Computed values

According to DFT (LDA), a neutral missing carbon atom (v_C) in CSi3 (P-4m2, #115) (periodic cell with 32 atoms) has a density of states within about 0.4 eV of the Fermi level of 0.253 states/eV per atom.
According to DFT (r2SCAN), As substituting for Si in CoNiSi4 (P4/mmm) (under -1% of biaxial strain in the (001) plane, 25% As) has a density of states within about 0.4 eV of the Fermi level of 0.275 states/eV per atom.
According to DFT (PBEsol), a substitutional bromine impurity at the tellurium site (Br_Te) (next to 1 Mo and 2 Re) in ReMoS2Te2 (Imm2, #44) (1 out of 8) has a density of states within about 0.4 eV of the Fermi level of 0.330 states/eV per atom.
At the DFT (PBE) level, Sb substituting for Sn (site 2 of 6) in Sn6Ge3Si5 (Cm) (16.7% Sb) shows a density of states within about 0.4 eV of the Fermi level of 0.249 states/eV per atom.
According to DFT (PBE), a substitutional gallium impurity at the silicon site (Ga_Si) in ZnSiSb2 (P3m1, #156) (doped with 11.1% gallium) has a density of states within about 0.4 eV of the Fermi level of 0.255 states/eV per atom.
At the DFT (PBEsol) level, NiPtGe2 (Pmn2_1, #31) shows a density of states within about 0.4 eV of the Fermi level of 0.320 states/eV per atom.
According to DFT (PBE), InLiO (P4/mmm) has a density of states within about 0.4 eV of the Fermi level of 0.170 states/eV per atom.
According to DFT (PBEsol), Sr substituting for Ca in CaPtSi3 (I4mm) (1 in 5) has a density of states within about 0.4 eV of the Fermi level of 0.286 states/eV per atom.
At the DFT (r2SCAN) level, a neutral missing vanadium atom (Va_V) in VCr2O4 (Fd-3m, #227) (periodic cell with 28 atoms) shows a density of states within about 0.4 eV of the Fermi level of 0.156 states/eV per atom, a spin polarisation near the Fermi level of 90.66 %, a net spin moment of the cell of 31 μB and a largest spin moment on one atom of 3.020 μB.
At the DFT (PBE) level, HfRuSr2O6 (I4/m, #87) (remark: doubtful: the average over energy may be far from the value at the Fermi level itself, and can even change the other way) shows a density of states within about 0.4 eV of the Fermi level of 0.292 states/eV per atom and a spin polarisation near the Fermi level of -71.52 %.
According to DFT (PBE), a substitutional germanium impurity at the arsenic site (Ge_As) in CuPt-ordered Ga2AsSb (1 out of 7) (remark: doubtful) has a density of states within about 0.4 eV of the Fermi level of 0.137 states/eV per atom.
At the rSCAN level, a substitutional vanadium impurity at the tantalum site in NbTaP2 (P-6m2, #187) (1 out of 9) shows a density of states within about 0.4 eV of the Fermi level of 0.229 states/eV per atom.
According to GFN1-xTB (tight binding), Mo2Nb2Se3S3 (Pm, #6) has a density of states within about 0.4 eV of the Fermi level of 0.541 states/eV per atom, a shear modulus (Hill average) of 39.78 GPa, a Young's modulus (Hill average) of 99.14 GPa, a highest zone-centre vibration of the computed cell of 352.2 cm⁻¹, an energy of mixing from NbMoSe3 and NbMoS3 in the P21/m structure of -16.48 meV/atom and a Poisson's ratio (Hill average) of 0.246.
At the DFT (PBEsol) level, Sb substituting for Pb (site 5 of 5) in Pt2Pb7Sn (Cm) (14.3% Sb) shows a density of states within about 0.4 eV of the Fermi level of 0.498 states/eV per atom.
At the DFT (r2SCAN) level, W substituting for Ta (next to 3 Ag, 3 Cu and 6 Ta) in Ta2AgCu3 (P3m1) (25% W) shows a density of states within about 0.4 eV of the Fermi level of 0.538 states/eV per atom.
At the LAK level, a substitutional antimony impurity at the germanium site (Sb_Ge) in GeSi4C (P3m1, #156) (1 out of 4) shows a density of states within about 0.4 eV of the Fermi level of 0.102 states/eV per atom.
According to DFT (LDA), a neutral missing tantalum atom (v_Ta) (site 2 of 3) in Ta2HfC3 (P-3m1, #164) (periodic cell with 48 atoms) has a density of states within about 0.4 eV of the Fermi level of 0.265 states/eV per atom.
At the DFT (PBE) level, filled skutterudite Fe4LaP12 shows a density of states within about 0.4 eV of the Fermi level of 0.289 states/eV per atom.
According to DFT (PBEsol), LaPd2Ga3 (P6/mmm) has a density of states within about 0.4 eV of the Fermi level of 0.426 states/eV per atom.
At the PBE+D3(BJ) level, a substitutional phosphorus impurity at the selenium site (P_Se) in WTaS2Se2 (P-6m2, #187) (1 out of 8) (remark: doubtful) shows a density of states within about 0.4 eV of the Fermi level of 0.477 states/eV per atom.
According to DFT (PBE), a neutral niobium antisite on the germanium site (Nb_Ge) in A15 Nb3Ge (periodic cell with 32 atoms) has a density of states within about 0.4 eV of the Fermi level of 0.936 states/eV per atom.
At the DFT (PBEsol) level, a substitutional magnesium impurity at the titanium site (Mg_Ti) (site 3 of 3) in Al9Nb3Ti4 (P4/mmm, #123) (1 out of 8) shows a density of states within about 0.4 eV of the Fermi level of 0.597 states/eV per atom.
At the PBE+D3(BJ) level, ZrHfSeTe3 (P3m1, #156) shows a density of states within about 0.4 eV of the Fermi level of 0.287 states/eV per atom.
At the vdW-DF-cx level, a substitutional phosphorus impurity at the carbon site (P_C) (next to 4 Nb and 2 Ta) in NbTaC (P2/m, #10) (1 out of 8) shows a density of states within about 0.4 eV of the Fermi level of 0.416 states/eV per atom.
According to DFT (PBEsol), a neutral missing oxygen atom (v_O) (site 1 of 3) in Pb4Ru4O13 (I-4m2, #119) (periodic cell with 42 atoms) has a density of states within about 0.4 eV of the Fermi level of 0.556 states/eV per atom.
According to DFT (PBE), SnGe (Imm2) (remark: doubtful) has a density of states within about 0.4 eV of the Fermi level of 0.149 states/eV per atom.
At the DFT (PBE) level, a substitutional vanadium impurity at the zirconium site in NbZrCN (P4/mmm, #123) (doped with 12.5% vanadium) shows a density of states within about 0.4 eV of the Fermi level of 0.398 states/eV per atom.
According to DFT (PBE), FeMoP (Pnma, #62) has a density of states within about 0.4 eV of the Fermi level of 0.813 states/eV per atom.
At the r²SCAN+D3(BJ)-ATM level, pyrite-type PtSb2 shows a density of states within about 0.4 eV of the Fermi level of 0.136 states/eV per atom.
At the DFT (PBE) level, a substitutional fluorine impurity at the oxygen site (F_O) in Ti2BaAs2O (P4/mmm, #123) (1 out of 4) shows a density of states within about 0.4 eV of the Fermi level of 0.630 states/eV per atom.
At the WC level, Sn4Cu3Au (P-3m1, #164) shows a density of states within about 0.4 eV of the Fermi level of 0.331 states/eV per atom.
According to AM05, MoHfCO (P3m1, #156) has a density of states within about 0.4 eV of the Fermi level of 0.412 states/eV per atom.